Calculated properties

InSbSe4 [P1] by rVV10 -> ΔEf -0.22 eV atom⁻¹
tetragonal CaMgSb [I4/mmm, tetragonal] by r2SCAN+rVV10 -> average DOS within approximately ±0.2 eV of the Fermi level 0.209 states/eV per atom
rhombohedral HgInAsS [R3m, rhombohedral] by PET-MAD-S 1.6 (machine-learned potential) -> ΔEf -0.34 eV atom⁻¹
hexagonal YPd2Al [P63/mmc, hexagonal] by HSE06 -> calculated energy gap 0.00 eV
orthorhombic Nb3Zr2W3 [Immm, orthorhombic], +1.2% [100]/[001] shear strain by CHGNet 0.3.0 (machine-learned potential) -> energy difference ΔE with respect to the unstrained lattice 0.352 meV per atom, shear stress component 0.503 GPa
Cr3Si-type Mo3Sn by PBEsol -> average DOS within approximately ±0.2 eV of the Fermi level 0.550 states/eV per atom, G_VRH 111.7 GPa, modulus of elasticity (Hill average) 289.3 GPa, single-crystal elastic constant C11 428.1 GPa, single-crystal elastic constant C12 138.9 GPa, single-crystal elastic constant C44 93.89 GPa
rhombohedral Y2CoTiO6 [R-3, rhombohedral] by PBEsol+SOC (remark: doubtful) -> net magnetic moment μ 0.18 μB per atom
triclinic Ba2Cu2Cd2Te5 [P1, triclinic], under 1.5 GPa pressure by DD-RSH-CAM -> calculated energy gap 1.68 eV
rhombohedral LiIBr2 [R-3m, rhombohedral] by PBEsol -> hole eff. mass (directional harmonic avg.) 0.985 m_0, single-crystal elastic constant C11 21.53 GPa, single-crystal elastic constant C12 8.49 GPa, single-crystal elastic constant C13 12.29 GPa, single-crystal elastic constant C33 94.95 GPa
orthorhombic Au3InSb2 [Cmcm, orthorhombic], uniaxially strained by +2% along [100], zero transverse strain by r²SCAN -> optical reflectance for 589 nm light 77.92 %, refractive index at a wavelength of 589 nm 1.785, extinction coefficient k at 589 nm 4.957, refractive index at a wavelength of 193 nm 0.989, extinction coefficient k at 193 nm 1.844
monoclinic Zr2S2SeTe [P21/m, monoclinic] by PBEsol -> calculated energy gap 0.00 eV
monoclinic GaTeS [P21/c, monoclinic] by PBEsol (remark: doubtful) -> average DOS within approximately ±0.4 eV of the Fermi level 0.175 states/eV per atom
trigonal TaPt2S2Se4 [P3m1, trigonal] by SCAN -> average DOS within approximately ±0.2 eV of the Fermi level 0.264 states/eV per atom
Ta2Co2Ag [P4/mbm] by HSE06 -> single-crystal elastic constant C33 422.4 GPa, single-crystal elastic constant C44 99.76 GPa, polycrystalline Poisson's ratio ν (Hill average) 0.298, aggregate compressional wave velocity VP 5.084 km/s, polycrystalline shear wave velocity 2.728 km/s, Debye temperature from elastic constants 371.9 K
tetragonal FeTl3 [P42/mnm, tetragonal] by AM05 -> average DOS within approximately ±0.4 eV of the Fermi level 0.611 states/eV per atom, spin polarisation of the electronic states near the Fermi level -10.22 %, maximum local spin moment 2.483 μB
monoclinic In3PSb2 [Cm, monoclinic], in the unit cell of In3AsSb2 by PBEsol -> average DOS within approximately ±0.2 eV of the Fermi level 0.423 states/eV per atom